Calculated properties

orthorhombic Ge3 Ni1 Pt5 (Amm2, orthorhombic), pressurized to 3 GPa by DFT-r2SCAN → maximum distance from Ge to its first-shell neighbors 2.954 Å, volume change -1.543 %
NaCu2InTiSe4 (P-42m), on the lattice of Cu2AgInTiSe4 by TPSS → conduction-band effective mass 0.83 m₀
cubic LaTiO3 (Pm-3m, cubic), pressurized to 4 GPa by DFT-r2SCAN → N(E) within ~0.2 eV of EF 0.401 states/eV per atom
trigonal H6 Mn1 Na1 Rb2 (P-3m1, trigonal) by BEEF-vdW → GH 7.20 GPa, Young's modulus (Voigt–Reuss–Hill average) 18.16 GPa, C11 26.31 GPa, C12 9.42 GPa, C13 -0.60 GPa, C33 46.27 GPa